Calculated properties

Zn2Sn2SiGeO10 (space group C2) by HSE06 (remark: doubtful: it includes the strain energy of another functional's geometry) → enthalpy of mixing ΔH_mix from the C2/c end members ZnSnGeO5 and ZnSnSiO5 3.550 meV atom⁻¹